Task: estimate the MACE-MPA-0 (machine-learned potential) result for FePd (R-3m).
Answer: Debye temperature Θ$_D$ from the average sound velocity 357.7 K

Q: What does rev-vdW-DF2 give for Sn2SeTe (Cm)?
A: The Debye temperature Θ$_D$ from the average sound velocity is 175.9 K.

Task: estimate the DFT (PBEsol) result for Cs2PdO2 (Immm).
Answer: Debye temperature Θ$_D$ from the average sound velocity 235.4 K

Task: estimate the DFT (PBEsol) result for La$_4$Al$_3$In (C2/m).
Answer: Debye temperature Θ$_D$ from the average sound velocity 265.1 K